First-principles data

| formula | system | theory | remark | density of electronic states g(E) within roughly 0.2 eV on either side of the Fermi level [states/eV per atom] |
|---|---|---|---|---|
| Sn₃VS₈ | nanosheet | PBEsol | doubtful | 0.507 |